First-principles data

DFT (LDA) predicts that PtPdLa2Mg4 in Amm2, No. 38 (remark: doubtful: it includes the strain energy of another functional's geometry) has a ΔH_mix relative to Mg2LaPd (Cmcm) and Mg2LaPt (Cmcm) of 0.352 meV/atom.